{"compound": "Ta₄Se₃S₅", "space_group": "Cm, No. 8", "system": "ordered Cm structure with 58% unlike-atom pairs", "method": "r2SCAN+D3(BJ)", "volume [Å³ per atom]": 20.8}
{"compound": "lithium barium ruthenium oxide LiBa₂RuO₆", "space_group": "Fm3̄m, No. 225", "method": "GGA-PBEsol", "formation energy [eV per atom]": -2.00}